Computed values

r2SCAN+rVV10 run on AlMe3 adsorbed on bare β-Ga2O3(010), coverage 0.73 per nm², reacted: split into AlC2H6 (on Ga and O) and CH3 (on Ga), 1 Al-C bond opened (remark: not checked against measurements; counts from the monomer, though the vapour can be largely dimers; the surface is metastable, as it has a lower form; other products may be lower) finished: reactive adsorption energy E_ads vs. gas-phase adsorbate (more negative = stronger binding) = -4.84 eV
rev-vdW-DF2 run on bare monoclinic HfO2(001), ordered monolayer of the amine C4H11N (R-NH2 → RNH2*, R = butyl), 3.79 molecules per nm², 1 per cell finished: tail gauche bond count = 0 per cell, average number of bonds anchoring the adsorbate to the surface = 1 per molecule, distance from the adsorbed molecule's N to the surface Hf it is bonded to = 2.35 Å
PBEsol ΔSCF on r2SCAN+rVV10 geometries run on amorphous Al2O3 with 7.2 OH groups/nm², Cl atom (bonded to Hf; accepting an H bond from O) of intact adsorbed HfCp2Cl2, adsorbed at an areal density of 0.90/nm² (remark: not checked against measurements; one small patch, and a learned potential made the glass; the surface is metastable, as it has a lower form) finished: core-level Cl 2p3/2 binding-energy shift (relative to Cl bonded to Hf in gaseous HfCp2Cl2) = -1.16 eV
transition-state theory on PBEsol run on single Mo atom adsorbed on Hf(0001) (remark: the same calculation in r2SCAN+rVV10 missed its lab check on barriers; functionals disagree on its spin) finished: k_hop per path along the easiest direction (T = 25 °C) = 2.9e+07 s⁻¹, k_hop per path along the easiest direction (T = 100 °C) = 2.8e+08 s⁻¹, k_hop per path along the easiest direction (T = 250 °C) = 3.6e+09 s⁻¹, k_hop per path along the easiest direction (T = 400 °C) = 1.5e+10 s⁻¹
r2SCAN+rVV10 on rescaled rev-vdW-DF2 geometries run on Ta substituting for one Zr atom at a depth of 4.6 Å in Si-terminated ZrSi2(021), axes c < a < b (remark: the same calculation in rev-vdW-DF2 missed its lab check on pure metals) finished: Ta-for-Zr substitution energy vs. solid tantalum and zirconium = 1.11 eV
CCSD(T)//PBE0-D3(BJ) run on gas-phase reaction ReCp(CO)2(NH3) → ReCp(CO)(NH3) + CO (remark: not checked against measurements) finished: ΔH_diss(298 K) of the bond = 252.7 kJ/mol
r2SCAN+rVV10//rev-vdW-DF2 run on surface reaction CCHCH2CCCH2CHC* + O* ⟶ CCHCH2CCCHCHC* + OH* on the Rh(211) slab (remark: not checked against measurements; the slab's lower magnetic state isn't used) finished: reaction energy for separately adsorbed reactants and products = -0.75 eV
r2SCAN+rVV10//rev-vdW-DF2 run on reaction Ru(acac)2(CO)* → Ru(acac)2* + CO* on Ru(10-15), acac: acetylacetonate (remark: this method puts whole depositions too far uphill) finished: reaction energy for separately adsorbed reactants and products = -0.56 eV
PBEsol + dilute-defect thermodynamics with r2SCAN vibrations run on Al2Ti [Cmmm, #65], Al_Ti, in the setting with a < b (remark: not checked against measurements) finished: log10 of the equilibrium defect site fraction (per lattice site) at 400 °C, on-stoichiometry = -8.1, base-10 logarithm of the equilibrium number of defects per lattice site at 400 °C in off-stoichiometric material with 0.2 at.% excess aluminum = -2.7, base-10 logarithm of the equilibrium number of defects per lattice site at 400 °C in off-stoichiometric material with 0.2 at.% excess titanium = -13.6
rev-vdW-DF2 run on MoCl5 adsorbed on Mo/N-terminated β-Mo2N(001) finished: shortest bond from adsorbate Mo to surface Mo = 2.95 Å, shortest Cl–Mo bond length between adsorbate and surface = 2.42 Å, largest Mo-Cl bond length inside the adsorbate = 2.45 Å
binary-encounter-Bethe (BEB) theory on Hartree-Fock orbitals with an ωB97M-V threshold run on gaseous AlCl(AsH3), name: (arsine)chloroaluminium (remark: not checked against measurements) finished: total electron impact ionisation cross-section at 10 eV = 0.493 Å², total electron impact ionisation cross-section at 12 eV = 1.29 Å², total electron impact ionisation cross-section at 15 eV = 3.17 Å², total electron impact ionisation cross-section at 20 eV = 6.41 Å², total electron impact ionisation cross-section at 30 eV = 9.96 Å², total electron impact ionisation cross-section at 50 eV = 12.0 Å²
HSE06 run on Zr on Mo's site beside an adatom of H in free-standing monolayer 2H-MoS2 (remark: the same atoms are lower as another defect; such sites, shapes and spins missed their lab check) finished: nearest-neighbour Zr–S distance in charge state -1 = 2.50 Å, Bader partial charge on the Zr atom, cell charge -1 = 1.87 e, nearest-neighbour H–S distance in charge state -1 = 1.35 Å, height of the H atom above the outermost atomic plane (q = -1) = 1.25 Å, Bader partial charge on the H atom, cell charge -1 = 0.06 e
a collision-limit estimate on r2SCAN-D4//PBE0-D3(BJ) run on gas-phase reaction InCl2Br → InCl2 + Br (remark: not checked against measurements) finished: common logarithm of an upper bound on the high-pressure-limit rate constant in s⁻¹ at 200 °C = -17.0, common logarithm of an upper bound on the high-pressure-limit rate constant in s⁻¹ at 300 °C = -11.1, common logarithm of an upper bound on the high-pressure-limit rate constant in s⁻¹ at 400 °C = -7.0
r2SCAN+rVV10 run on α-PbO2-structured TiO2 with 1 Zn replacing Ti and 1 vacant O site for every 12 formula units, energetically preferred among sampled configurations, mechanically free (remark: this method missed its lab check; these methods wrongly put other TiO2 phases below rutile; the α-PbO2-type cell's phonons weren't tested) finished: energy difference ΔE relative to the rutile structure = -4.3 meV per formula unit
r2SCAN run on diamond-cubic Ge, (P_Ge–V_Ge) defect complex, at the experimental lattice parameters, charge state -3 finished: Bader effective charge of an individual Ge atom at a distance of 2.5 Å from the defect center = 0.12 e, q_Bader(Ge) averaged over 2 atoms 2.6 Å from the defect center = 0.09 e, q_Bader(Ge) averaged over 3 atoms 3.0 Å from the defect center = 0.15 e, q_Bader(Ge) averaged over 4 atoms 4.0 Å from the defect center = -0.02 e, q_Bader(Ge) averaged over 2 atoms 4.1 Å from the defect center = -0.03 e, q_Bader(Ge) averaged over 3 atoms 4.9 Å from the defect center = -0.04 e
rev-vdW-DF2 run on Ti(NH2)I3 on N/Ti-terminated TiN(100) (remark: this method missed its lab check) finished: formation energy relative to Ti(s), HI(g), NH3(g) and H2(g) = -7.82 eV
r2SCAN+rVV10 run on Hf0.5Zr0.5O2 in the monoclinic P21/c structure with 1.56% O-site vacancies, uncompensated, fully relaxed Hf16Zr16O63 supercell, one special quasi-random structure (remark: not checked against measurements) finished: Hill-averaged bulk modulus = 170 GPa, shear modulus G (VRH) = 97 GPa
r2SCAN run on Ru2Al3 [I4/mmm, #139], Cl_i, lowest-energy site, Cl coordinated by 2 Al and 4 Ru finished: lowest of the three local vibrational mode energies of Cl (host atoms fixed) = 43 meV, Cl LVM energy (middle of 3 modes, fixed host) = 45 meV, energy of the highest of the three local vibrational modes of Cl in a frozen host lattice = 48 meV
r2SCAN+rVV10 run on hydroxylated m-ZrO2(-111) with 4.5 × 10¹⁴ bridging OH/cm², reaction [C4H10O3P]H* + HfCl4 → [C4H10O3P]HfCl3* + HCl at a full inhibitor layer of butylphosphonic acid (bound by BuPO3H2 + OH* → PC4H10O3* + H2O; 4.5 per nm²), less one molecule per cell,, 1.33 nm² supercell (remark: not checked against measurements; an unconfirmed saddle; the reference layer relaxed to a lower form) finished: transition-state energy relative to the separated reactants = 0.13 eV, reaction barrier from the adsorbed state = 0.60 eV
harmonic transition-state theory on RPBE//rev-vdW-DF2 run on the reaction MoCl5* → MoCl4* + Cl* on Mo(110) precovered with 8.0 Cl per nm², 1.12 nm² cell (remark: the barrier may be too high, as the path starts above the reactants' lowest state; the layer rearranges into a higher form than its reference, and a lower one may exist; the barrier may be too low, as DFT didn't follow the whole path; any barrier to entering the layer is left out) finished: log10(reaction probability per collision from the gas) at 300 °C, site blocking by the layer ignored = -23.6
ωB97M-V//ωB97X-D3(BJ) run on the gas-phase dissociative electron attachment e⁻ + Si(OH)2(OMe)2 → Si(OH)2(OMe) + OCH3⁻ (remark: not checked against measurements) finished: thermochemical threshold at 0 K = 3.87 eV
rev-vdW-DF2 run on SiH4 on clean Cu(111), adsorbed without dissociation, 1.14/nm² (remark: the same calculation in r2SCAN+rVV10 missed its lab check) finished: E_ads (negative for stable adsorption) = -0.28 eV
r2SCAN run on zinc-blende GeSi [F-43m], interstitial W finished: net atomic charge of W from Bader analysis, defect charge state +1 = 0.12 e, net atomic charge of W from Bader analysis, defect charge state 0 = 0.02 e
ωB97M-V//ωB97X-D3(BJ) run on gas-phase dissociation B(SMe)3⁻ → B(SMe)2⁻ + SMe (remark: not checked against measurements; the ion is at best metastable) finished: fragmentation energy at 0 K = 2.88 eV
HSE06 run on near-interface regular Si–O bond, a-HfO2 on a-SiO2, 1.3 Å into the amorphous SiO2 from interface 1, total charge 0, reaction: Si-O + HF → Si-F + H-O (remark: one path at one site in one model; an end point may not be fully relaxed; the path dips below its start; not checked against measurements) finished: reaction energy (negative = exothermic) = 1.21 eV
r2SCAN+rVV10 run on Zn2SiO4 (amorphous), reaction Si-O + H2O → Si-OH + H-O of one molecule with one Si-O bond, at one typical 1.66 Å bond of the attacked SiO4 unit, leaving O shared by 2 Si and 1 Zn, its other bonds at 120° and 121° to this one (remark: this method missed its lab check on reaction energies; a learned potential made the glass; other bonds change too; the search is unsure in glasses with a metal; includes a lasting rearrangement of the glass) finished: energy change on reaction, starting from the free gas and the gas-free glass (negative when favoured) = 0.56 eV
r2SCAN+rVV10 run on monolayer SnTe (SnS type), under +4% biaxial strain, relaxed from a polar initial structure (remark: not checked against measurements) finished: lattice constant along the armchair direction = 4.789 Å, lattice parameter (zigzag) = 4.681 Å, out-of-plane distance Δz between the two surface atomic planes = 2.90 Å, in-plane polar displacement of the cations along the armchair (AC) direction = 0.402 Å, in-plane component of the 2D polarization = 290 pC/m, effective charge from the dipole moment per metal atom divided by its polar displacement = 5.0 e
PBEsol run on As-for-Si substitution at the (011) twin interface in MnP-type NiSi, one solute per 0.66 nm² of boundary area (remark: not checked against measurements) finished: min E_seg vs. substitutional solute in bulk NiSi (E_seg < 0: segregation favored) = -0.06 eV
r2SCAN with HSE06 band edges + a polaron self-interaction correction run on ferroelectric LiNbO3, F_O (remark: such peaks were too low in GaN; this method missed its lab check on levels) finished: PL peak position for radiative hole capture by the 0 charge state = 3.69 eV
optB88-vdW//r2SCAN+rVV10 run on clean (001) surface of C54-type TiSi2, reaction Hf(OtBu)4 → Hf(OtBu)3* + OtBu* (Hf(OtBu)4 = tetrakis(tert-butoxo)hafnium), 1.57 nm² supercell (remark: not checked against measurements; the slab has a lower form) finished: reaction energy from the separated reactants to the adsorbed products, with the surface annealed = -3.46 eV
harmonic transition-state theory on RPBE//rev-vdW-DF2 run on loss of one H atom from adsorbed CH2CN to the surface, forming CHCN* and H*, on Si-terminated CoSi2(111) finished: log₁₀ of the forward rate constant k_f (s⁻¹) at 200 °C = 5.9, log₁₀ of the forward rate constant k_f (s⁻¹) at 300 °C = 7.4, log₁₀ of the forward rate constant k_f (s⁻¹) at 400 °C = 8.4, lg(k_rev/s⁻¹) at 300 °C, site-normalised, unit coverages = 7.6
rev-vdW-DF2 run on Cl-substituted Al3Ti(110) (Al-terminated, one Al → Cl, site depth 1.1 Å), Cl shifts off the site during geometry optimization (remark: this method missed its lab check on pure metals) finished: substitution energy ΔE_sub (Cl source: HCl gas minus 0.5 H2, Al sink: solid Al) = 0.71 eV, segregation energy relative to the equivalent site 4.0 Å below the surface (negative if this site is favored) = -0.67 eV